Calculated properties

| formula | symmetry | functional | remark | highest-frequency Γ mode without LO–TO splitting [1/cm] |
|---|---|---|---|---|
| hexagonal Ga3Ag2Ba | P6/mmm, No. 191 | PET-OMat-S (machine-learned potential) | without LO-TO splitting | 172 |